Simulation summary

r2SCAN+rVV10 gives Mg5TeSe4 (I-4m2) a calculated smallest direct band-gap energy E_g,dir of 2.67 eV and a calculated band gap including spin-orbit coupling of 2.43 eV.